Calculated properties

Task: estimate the HSE result for GdCsF4 [Pmma, orthorhombic].
Answer: theoretical least direct gap 8.23 eV

Task: estimate the HSE06+D3 result for CdHg2SeS2 [Cmc2_1, orthorhombic].
Answer: theoretical least direct gap 0.88 eV, theoretical band gap with spin-orbit coupling 0.84 eV, density 7.04 g/cm³ and energy above competing phases 23 meV/atom